DFT results

According to DFT (r2SCAN), Mn2ZrAl [Fm-3m] has an unscreened plasma energy of the conduction electrons of 4.90 eV, a lowest plasmon excitation energy of 15.56 eV, a −ε′/ε″ (633 nm) of 0.51, a solar-weighted absorptance of an optically thick sample of 40 %, a T_lum (film thickness 10 nm) of 39 % and an avg. Im ε_inter for λ from 800 to 2500 nm of 39.
At the DFT (r2SCAN) level, ScZr4 [I4/m] shows an unscreened plasma energy of the conduction electrons of 4.22 eV, a lowest plasmon excitation energy of 7.65 eV, a −ε′/ε″ (633 nm) of 0.29, a solar-weighted absorptance of an optically thick sample of 37 %, a T_lum (film thickness 10 nm) of 27 % and a width of the energy range where the principal components of Re ε differ in sign of 0.00 eV.
At the DFT (r2SCAN) level, HfCrFe [Imma] shows an unscreened plasma energy of the conduction electrons of 3.64 eV, a lowest plasmon excitation energy of 18.65 eV, a solar-weighted absorptance of an optically thick sample of 41 %, a T_lum (film thickness 10 nm) of 16 % and an avg. Im ε_inter for λ from 800 to 2500 nm of 35.
According to DFT (r2SCAN), beta-hafnium has an unscreened plasma energy of the conduction electrons of 6.42 eV, a lowest plasmon excitation energy of 16.69 eV, a −ε′/ε″ (633 nm) of 0.72, a solar-weighted absorptance of an optically thick sample of 35 %, a T_lum (film thickness 10 nm) of 55 % and an avg. Im ε_inter for λ from 800 to 2500 nm of 17.